First-principles data

| Formula | Symmetry | Case | Method | E_opt (lowest bright exciton, band gap from HSE06) [eV] |
|---|---|---|---|---|
| LiMg2TcN4 | Pmn21 | gap: HSE06 | the Bethe-Salpeter equation (on r2SCAN's bands, from HSE06's gap) | 2.57 |
| VCuLi₂S₄ | P4̄2m, No. 111 | gap: HSE06 | the Bethe-Salpeter equation (on r2SCAN's bands, from HSE06's gap) | 1.79 |
| W₂O₅Cl₂ | Fmm2, No. 42 | gap: HSE06 | the Bethe-Salpeter equation (on r2SCAN's bands, from HSE06's gap) | 2.96 |